DFT results

transition-state theory on ωB97M-V//r²SCAN+rVV10 run on amorphous SiO₂ surface with an OH density of 4.1 nm⁻², reaction O-H* + AlMe2(OiPr) → O-AlMe2* + iPrOH (AlMe2(OiPr) = isopropoxodimethylaluminium), in-plane cell area 1.45 nm², pressure of the gas 10 Pa (remark: r2SCAN+rVV10 missed its lab check on sticking probabilities; an upper limit; no saddle was found; one patch of a glass that a learned potential made; the slab has a lower form) finished: log10(net TOF / s⁻¹) at 150 °C, without competing reactions = 4.4, log10(net TOF / s⁻¹) at 250 °C, without competing reactions = 4.3, log10(net TOF / s⁻¹) at 350 °C, without competing reactions = 4.3, log10(net TOF / s⁻¹) at 450 °C, without competing reactions = 4.3